[PBEsol] As2Te5 in Fdd2, No. 43: energy of formation = 0.14 eV/atom
[PBEsol] CsRbHOF in Cm (remark: without LO-TO splitting): top optical phonon = 3714 cm-1
[DD-r²SCANH] Al2GaN4Sc in P-42m, No. 111, uniaxial strain ∥ [001]: -3%: calculated band gap = 4.83 eV
[TASK] Zr2SnS2Se4 in P3m1, +2.4% uniaxial strain along [11-20], other dimensions held: calculated band gap = 0.98 eV
[r2SCAN] CsRbLiRhBr6 in P3m1: volume = 31.2 Å³/atom
[vdW-DF-C09] C2GaSiTi4 in P-6m2, No. 187: density of states within about 0.2 eV of the Fermi level = 0.358 states/eV per atom
[r2SCAN] CuGa2LiS4 in I-4, No. 82: volume = 19.2 Å³/atom
[LDA] Mg2PtZn in P4/mmm: calculated band gap = 0.00 eV
[rev-vdW-DF2] TaWGeSi3 in P4mm, +0.8% biaxial strain in the (100) plane: density of states within about 0.2 eV of the Fermi level = 0.232 states/eV per atom
[r²SCAN+rVV10] AuCaLaNi in Amm2, No. 38: density of states within about 0.2 eV of the Fermi level = 0.691 states/eV per atom, mean Fermi velocity = 3.917 10⁵ m/s
[LAK] NbOs3Rh6Ta2 in C2/m, No. 12 (remark: doubtful: it includes the strain energy of another functional's geometry): energy of mixing from TaOsRh2 and NbOsRh2 in the P4/mmm structure = 0.014 meV/atom
[PBEsol] Ba2LuO6P in Fm-3m, No. 225: volume = 12.4 Å³/atom
[PBEsol] LiMgO3Tl in Imm2, No. 44: volume = 11.1 Å³/atom
[HSE06] BaHg3La2 in P4/mmm, No. 123, in the unit cell of CaLa2Hg3: density of states within about 0.2 eV of the Fermi level = 0.753 states/eV per atom
[N12] MgCu2SiSe3Te in Cm: calculated band gap = 0.92 eV
[LDA] AlNbO4 in P2/c: mean electron mass = 1.30 m_e
[rev-vdW-DF2] AsSBr in P63mc: energy of formation = -0.42 eV/atom
[PBEsol] rock-salt NTi in Fm-3m, No. 225, biaxially strained by +2% in the (111) plane, cell otherwise fixed: density of states within about 0.2 eV of the Fermi level = 0.428 states/eV per atom, mean Fermi velocity = 6.913 10⁵ m/s, energy relative to the unstrained cell = 15.39 meV/atom, mean in-plane stress, positive in tension = 13.05 GPa
[Stillinger-Weber (force field)] CdHg3ZnSe5 in Imm2, at 4 GPa: volume = 25.2 Å³/atom
[HSE06] Br6CsPb2Rb in Pmn2_1, No. 31 (remark: doubtful: it includes the strain energy of another functional's geometry): energy of mixing from CsPbBr3 and RbPbBr3 in the Pnma structure = 0.177 meV/atom
[PBEsol] CaSiSr in F-43m, No. 216: hole mass (harmonic mean over directions) = 0.506 m_e, shear modulus (Hill average) = 20.15 GPa, Young's modulus (Hill average) = 50.61 GPa, elastic constant C11 = 75.69 GPa, elastic constant C12 = 14.00 GPa
[LDA] Co4Fe3Ge in P4/mmm, No. 123, under 2 GPa: calculated band gap = 0.00 eV
[PET-OMat-S+D3(BJ) (machine-learned potential)] BeSe5Zn4 in I-4, No. 82: energy of formation = -0.68 eV/atom
[mBEEF] SrPt3In2 in P6/mmm: calculated band gap = 0.00 eV